First-principles data

When orthorhombic CrBa2Si2O8 (Pba2) is calculated with PBE+U, the magnetic moment is 0.15 μB/atom.
We ran r2SCAN on TbP (I4/mmm) and found that its magnetic moment is 0.00 μB/atom.
When a freestanding sheet of NiHgCl4 is calculated with PBEsol, the magnetic moment is 0.33 μB/atom.
We ran PBE on tetragonal AlMnSc2O6 (P4/mmm) (at a pressure of 8 GPa) and found that its magnetic moment is 0.24 μB/atom.